{"formula": "C4H14Al2N2O10P2", "sg": "P21/c", "xc": "r2SCAN+rVV10", "hole DOS mass m_dh [m0]": 13, "effective density of states in the valence band at 300 K [cm^-3]": 1.2e+21, "energy offset between the first and second valence bands [eV]": 0.00}
{"formula": "Na2LaCeSn2", "sg": "P-6m2", "case": "119Sn Mössbauer spectrum", "xc": "r2SCAN", "mean isomer shift δ with respect to CaSnO3 or SnO2 [mm/s]": 1.93}
{"formula": "TiAu3Zn2", "sg": "P4/mmm", "xc": "r2SCAN", "largest on-site spin moment (sphere-integrated) [μB]": 0.79}
{"formula": "Sc3Bi2Te", "sg": "C2/m", "xc": "r2SCAN+rVV10", "avg. Bader vol. (Sc) [Å3]": 12.7, "avg. Bader vol. (Bi) [Å3]": 40.3, "avg. Bader vol. (Te) [Å3]": 39.0}
{"formula": "K2SbF5", "sg": "P21/c", "xc": "r2SCAN", "avg. Bader vol. (K) [Å3]": 19.5, "avg. Bader vol. (Sb) [Å3]": 19.3, "avg. Bader vol. (F) [Å3]": 16.0}
{"formula": "RbKFe4S6", "sg": "Amm2", "xc": "r2SCAN shifted to the HSE06 gap", "refractive index n_a at 589 nm": 2.96, "b-axis refractive index at 589 nm": 2.87, "n_c(589 nm)": 2.34}
{"formula": "OsClF3", "sg": "P-1", "xc": "r2SCAN+rVV10 shifted to the HSE06 gap", "calculated absorption onset relative to the band gap [eV]": 0.04, "threshold energy for direct absorption of 10 per micrometer [eV]": 2.63, "direct contribution to the absorption coefficient at 589 nm [per μm]": 0.00, "theoretical maximum power conversion efficiency of a 0.5 μm thick solar cell from direct absorption [%]": 14.0}
{"formula": "Ba2YHfO6", "sg": "Fm-3m", "xc": "r2SCAN", "number of 2p electrons per oxygen atom in filled states": 5.0, "occupied O 2p band center relative to the Fermi level [eV]": -1.43}